First-principles data

* InGaZnO4 (P2/m), W on In's site next to Zn on Ga's site, with its cations ordered, in its lowest form at each charge: r2SCAN (remark: not checked against measurements) lowest eigenvalue of the elastic dipole tensor in charge state +2, with the Fermi level at the VBM (positive for lattice expansion) -1.1 eV, middle eigenvalue of the elastic dipole tensor, charge state +2, E_F at the valence band maximum (positive for lattice expansion) 6.7 eV, largest elastic dipole eigenvalue at charge +2, Fermi energy at the valence-band maximum (positive if the lattice expands) 16.7 eV
* amorphous Al2O3 with 7.2 OH/nm², reaction O-H* + CoCp2 → O-Co(C5H5)* + CpH (CoCp2 = bis(cyclopentadienyl)cobalt), 1.11 nm² cell, gas at 10 Pa: transition-state theory on optB88-vdW//r2SCAN+rVV10 (remark: r2SCAN+rVV10 missed its lab check on sticking probabilities; a spin crossing wasn't calculated; one patch of a glass that a learned potential made; the slab has a lower form) Arrhenius parameter E_a for the rate constant from the adsorbed state at 250 °C 1.28 eV, log10 of the surface reaction rate constant relative to the adsorbed state, k in s⁻¹, T = 250 °C 0.3, log10 of the reverse rate constant in s⁻¹ at 250 °C 10.3, log10 γ (γ = reaction probability per collision) at 250 °C -10.9
* amorphous phase of In-Ga-Zn-O with 4:1:1 cation stoichiometry, In atom (bonded to 6 O; to 5 O without the defect; 2.76 Å from the defect) at interstitial H (charge -1; as a hydroxyl; nearest metals Ga at 2.4 Å, In at 2.6 Å, In at 2.7 Å, In at 2.8 Å and In at 3.2 Å): HSE06 on r2SCAN geometries (remark: such values missed their lab check, which had only other elements; a learned potential made the glass; metals trap two of the electrons, and in HSE06 such forms are almost never as stable as charge +1; includes a lasting rearrangement of the glass) ¹¹⁵In quadrupolar coupling constant C_Q -309 MHz
* bare Ir(111), N atom (bonded to 2 C and Hf; one of 2 alike) of intact adsorbed Hf(NMe2)4, coverage 0.98 per nm²: r2SCAN ΔSCF on r2SCAN+rVV10 geometries (remark: not checked against measurements) binding-energy shift ΔE_B of the N 1s level from that of N bound to 2 C and Hf in gaseous Hf[N(CH3)2]4 after addition of the adsorbate-free surface's work function φ -0.02 eV, initial-state contribution to the N 1s core-level shift relative to N bonded to 2 C and Hf in gas-phase Hf(NMe2)4, with the work function of the adsorbate-free surface added 1.69 eV, final-state (screening) part of the N 1s shift (relative to N bonded to 2 C and Hf in gaseous Hf(NMe2)4, after adding the adsorbate-free surface's work function) -1.71 eV
* GaEt3 adsorbed on α-quartz SiO2(0001) with 9.7 geminal silanols per nm², coverage 0.70 per nm², intact: r2SCAN+rVV10 closest bonding distance of adsorbate Ga to surface O 2.37 angstrom, largest change in d(Ga–C) from the free to the adsorbed molecule 0.013 angstrom
* the aqueous cleavage of the Si-N bond of Si(OH)3-N(SiH3)2 (a cluster model of silicon nitride) by H2PO4⁻, 3 further explicit waters, etchant at 1 mol/L, associative path: r2SCAN-D4/SMD//B3LYP-D4 (remark: this method missed its lab check; ωB97M-V's Si-N barriers are far below those from measured etch rates) ΔG‡ at 25 °C (maximum rise in G from the reactants or any prior minimum) 56.9 kJ/mol, log10 of the Eyring rate constant per bond (s⁻¹) at 25 °C and 1 M etchant 2.8
* RuO(OH)* + H* → RuO* + H2O* step on the (10-11) surface of Ru: optB88-vdW//rev-vdW-DF2 (remark: the same calculation in rev-vdW-DF2 missed its lab check; the saddle is only one stage's, and another may be higher; DFT didn't follow the whole path) reaction barrier referenced to the separately adsorbed reactants 1.23 eV
* zinc-blende indium(III) phosphide, vacancy on the P sublattice (V_{P}), charge +2, spin 1/2, about C3v symmetry, nucleus: In with 4 P at 2.55 to 2.59 Å, 3.98 Å from the atom with the most spin, mean of 6 alike: PBEsol on HSE06 geometries (remark: this charge is never the stable one) N↑ − N↓ in the atom's Voronoi cell 0.005 electrons
* an O vacancy in amorphous In-Ga-Zn oxide (In:Ga:Zn = 2:1:2), 161-atom sample no. 6, Fermi level at the conduction band minimum, against ½O2: HISS (remark: a learned potential made the glass; not checked against measurements) defect formation energy at the lowest-energy site, q = +2 2.72 eV, defect formation energy at the lowest-energy site, q = 0 2.99 eV
* entrance complex for the ReF5 + HF abstraction channel of the gas-phase H + ReF6 reaction, triplet: ωB97M-V//ωB97X-D3(BJ) (remark: not checked against measurements; strong spin-orbit coupling is left out) relative enthalpy at 298 K (vs. separated reactants) 0.4 kJ/mol
* gas-phase dissociative electron attachment e⁻ + PMe2(iPr) → PMe2⁻ + iPr: ωB97M-V//ωB97X-D3(BJ) (remark: not checked against measurements) thermochemical threshold at 0 K 2.32 eV
* Sn at the Σ13 (510)[001] symmetric tilt grain boundary in bcc Mo, one solute atom per 0.76 nm²: PBEsol (remark: only its sign in r2SCAN was checked against measurements) ΔW_sep per solute atom (Rice-Wang), as-cleaved solute site, negative for embrittlement -1.57 eV
* amorphous phase of In-Ga-Zn-O with 3:1:1 cation stoichiometry, O atom (bonded to 2 In and 1 Zn; to 2 In, 1 Ga and 1 Zn without the defect; 2.18 Å from the defect) at an O vacancy holding one H (charge +1; as H on metal; the missing O was bonded to 2 In, 1 Ga and 1 Zn; nearest metals Ga at 1.9 Å, In at 2.4 Å, In at 2.5 Å, Zn at 2.6 Å and In at 3.4 Å): r2SCAN (remark: not checked against measurements; a learned potential made the glass; without the cell's charged background, about 0.2 eV higher per unit of positive charge; with the core hole its sign may differ) O 1s binding energy shift in the initial-state approximation, relative to the O mean in the pristine film -0.56 eV, initial-state ΔBE(O 1s) vs. the same atom without the defect -0.33 eV
* Ni + Sb system (two neutral atoms in free space), lowest electronic state found, head-on collision, by centre-of-mass energy: scalar-relativistic MP2 (remark: not checked against measurements; far from CCSD(T), as second order isn't enough) distance of closest approach at 1 eV 1.701 angstrom, distance of closest approach at 3 eV 1.654 angstrom, distance of closest approach at 10 eV 1.533 angstrom
* non-crystalline In-Zn oxide of metal composition In:Zn = 2:1, O atom (bonded to 4 In; 2.68 Å from the defect) at an O vacancy holding two H (charge 0; as two H on metals; the missing O was bonded to 4 In; nearest metals In at 2.1 Å, In at 2.2 Å, In at 2.7 Å, In at 3.0 Å and In at 3.5 Å): r2SCAN (remark: such values missed their lab check; a learned potential made the glass; the structure isn't a minimum in HSE06) electric quadrupole coupling constant C_Q of the O-17 nucleus -2.30 MHz, η (EFG) 0.16
* bare monoclinic HfO2(-111), surface Hf atom (bonded to 6 O, and to N of the adsorbate; 0.9 Å below the adsorbate-free surface's top heavy atom; one of 3 alike) beside the adsorbed product of the step HfCp(NMe2)3 → Hf(C5H5)(NMe2)2* + NMe2*, coverage 0.76 per nm²: PBEsol ΔSCF on r2SCAN+rVV10 geometries (remark: its lab check passed, but had no case like this; its calibration, in a metal, may not carry over; the product may have lower forms; less sure for a transition metal in a compound) Hf 4f7/2 XPS binding energy referred to the vacuum level of the surface before adsorption and calibrated to a single measured peak 21.15 eV
* polar o-HfO2 with 12.5% of the cations replaced by Y and 3.12% of the O sites left vacant as compensation, stress-free, one quasi-random Hf28Y4O62 cell, single domain, axis 1 the long one and 3 along the polarization as counted from fluorite: r2SCAN+rVV10 (remark: not checked against measurements) e33 -0.71 C/m², e31 -0.09 C/m², e32 -1.06 C/m², e15 0.24 C/m², e24 0.66 C/m²
* gaseous TiCl(NMe2)2⁺, singlet, cation of: chlorobis(dimethylamido)titanium: ωB97X-D3(BJ) vibrational zero-point energy 4.551 eV
* non-crystalline In-Ga oxide of metal composition In:Ga = 3:1, O atom (bonded to 2 In and 1 Ga; 3.79 Å from the defect) at interstitial H (charge +1; as a hydroxyl; nearest metals Ga at 2.4 Å, In at 2.5 Å, Ga at 2.5 Å, In at 2.5 Å and In at 2.6 Å): r2SCAN (remark: not checked against measurements; a learned potential made the glass; the structure isn't a minimum in HSE06; without the cell's charged background, about 0.2 eV higher per unit of positive charge; with the core hole its sign may differ) O 1s binding energy shift in the initial-state approximation, relative to the O mean in the pristine film -0.04 eV, initial-state ΔBE(O 1s) vs. the same atom without the defect 0.20 eV
* non-crystalline Ga-Zn oxide of metal composition Ga:Zn = 2:1, O atom (bonded to 2 Ga and 1 Zn; 3.11 Å from the defect) at an O vacancy holding one H (charge -1; as H on metal; the missing O was bonded to 3 Ga; nearest metals Ga at 1.9 Å, Ga at 1.9 Å, Ga at 2.3 Å, Zn at 3.2 Å and Ga at 3.3 Å): HSE06 on r2SCAN geometries (remark: such values missed their lab check; a learned potential made the glass; metals trap two of the electrons, and in HSE06 such forms are almost never as stable as charge +1) electric quadrupole coupling constant C_Q of the O-17 nucleus 4.96 MHz
* SiH4 adsorbed on GaN(10-10), with one F on each top Ga and one H on each top N, coverage 1.01 per nm², intact: r2SCAN+rVV10 (remark: not checked against measurements) binding energy to the surface (negative if bound) -0.32 eV
* 12-formula-unit anatase TiO2 cell containing 2 La_Ti and 1 oxygen vacancy (V_O), lowest arrangement found, stress-free, space group P1: r2SCAN+rVV10 (remark: not checked against measurements; the anatase cell is partly reconstructed) smallest of the lattice parameters a, b and c 3.539 angstrom, intermediate lattice parameter 3.665 angstrom, longest lattice parameter 11.260 angstrom, cell volume divided by the number of formula units 36.17 Å^3, Δr_max from ideal atomic positions 1.41 angstrom
* wurtzite GaN co-doped with Zn (6.25% of cation sites) and Mo (2.08% of cation sites), stress-free, one quasi-random Ga44Zn3MoN48 cell, uniform polarization reversal through the layered hexagonal structure: r2SCAN+rVV10 (remark: not checked against measurements) barrier height for polarization switching 428.7 meV per formula unit, reaction energy of polarization switching, E_final − E_initial, without dopant rearrangement -3.6 meV per formula unit, spontaneous polarisation along c, taken as half the switched charge 133.3 μC cm⁻²
* wurtzite AlN co-doped with Mg (16.7% of cation sites) and Hf (16.7% of cation sites), (0001) film at -2% biaxial strain, one quasi-random Al32Mg8Hf8N48 cell: r2SCAN+rVV10 (remark: this method missed its lab check) ion-clamped dielectric constant perpendicular to c 4.76, ε_∞ parallel to c 5.00
* EI fragmentation SnH(CF3) + e⁻ → [CF3]⁺ + SnH + 2e⁻ (gas phase): r2SCAN-D4//ωB97X-D3(BJ) (remark: not checked against measurements) thermochemical threshold at 0 K 11.28 eV
* AlClI2 on the Al-terminated (001) surface of θ-phase CuAl2: rev-vdW-DF2 (remark: this method missed its lab check on binding energies) Gibbs adsorption energy within the harmonic approximation at 200 °C and 10 Pa -0.78 eV, Gibbs adsorption energy within the harmonic approximation at 300 °C and 10 Pa -0.51 eV, Gibbs adsorption energy within the harmonic approximation at 400 °C and 10 Pa -0.25 eV
* gas-phase protolysis WH2Cp2 + HCl → WHCp2Cl + H2: transition-state theory with Eckart tunneling on ωB97M-V//ωB97X-D3(BJ) (remark: this method missed its lab check on rates) log10 of the fraction of collisions leading to reaction at 100 °C (high-pressure limit) -19.7, log10 of the fraction of collisions leading to reaction at 200 °C (high-pressure limit) -16.2, log10 of the fraction of collisions leading to reaction at 300 °C (high-pressure limit) -14.0, log10 of the fraction of collisions leading to reaction at 400 °C (high-pressure limit) -12.3
* CH2CN(a) → CHCN(a) + H(a) on the Si-terminated (111) face of NiSi2: optB88-vdW//rev-vdW-DF2 (remark: not checked against measurements) reaction energy at infinite separation of the adsorbed species 0.28 eV
* hexagonal tantalum mononitride (P-6m2), one O atom captured by the N monovacancy, O next to 6 Ta and 8 N, including the vacancy's formation, O taken from O2 gas, removed N referred to the pure element: PBEsol on rescaled r2SCAN geometries (remark: not checked against measurements) E_sol (no ZPE) -0.54 eV, dissolution energy with r2SCAN zero-point correction -0.51 eV
* (111)-oriented copper with 4.6 × 10¹⁴ chlorine atoms/cm² added to its bare surface, recoil ejection of Cl from the surface, kick along the outward normal to the Cl atom, which has 3 Cl-Cu bonds to the surface and is outermost, 0.66 nm² cell at 0 K, one trajectory after a recoil of 3.74 eV: r2SCAN molecular dynamics increase in potential energy at t = 13.36 fs 0.67 eV, increase in potential energy at t = 25.07 fs 1.44 eV, increase in potential energy at t = 42.01 fs 2.20 eV, increase in potential energy at t = 63.47 fs 2.74 eV, increase in potential energy at t = 85.17 fs 3.01 eV
* orthorhombic titanium disilicide (Fddd), vacancy-mediated Ag diffusion, on Ti's site, paired with a vacancy of Ti, axes a < b < c, rich limits set by the pure elements or spontaneous vacancies, ignoring other compounds: optB86b-vdW on r2SCAN geometries (remark: the same calculation in r2SCAN missed its lab check; an upper bound; diffusion in real samples may be far faster) Q with thermal equilibrium vacancies (Ti-rich limit) 7.59 eV, Q with thermal equilibrium vacancies (Si-rich limit) 5.94 eV
* (100) surface of AgCl, reaction Ag* + Cl* + SMe2(g) → Ag vacancy + AgCl(SMe2)(g) at a top Ag atom (originally bonded to 4 Cl), 1.81 nm² cell: ωB97M-V//r2SCAN+rVV10 (remark: not checked against measurements; the whole slab distorted, so it may not be the real surface) overall reaction energy per atom removed 1.85 eV